Simulation summary

At the ωB97M-V/SMD//B3LYP-D4 level, the cleavage of the Si–Si bond in the Si cluster model Si(OH)3-SiH2OH by aqueous F⁻ (3 extra explicit H2O, [etchant] = 1 M, associative pathway) (remark: this method missed its lab check) shows an electronic energy of the third transition state relative to the separated reactants (H transfer) of -41.5 kJ/mol. At the ωB97M-V/SMD//B3LYP-D4 level, Ge–Si bond oxidation in GeHF2-SiH3 (SiGe cluster model) by aqueous H2O2 (reactants plus 3 explicit H2O, etchant conc. 1 M, multistep oxidative route) (remark: this method missed its lab check) shows an electronic energy of the third transition state relative to the separated reactants (Ge-O forms, O-O breaks and 2 H transfers) of 28.1 kJ/mol.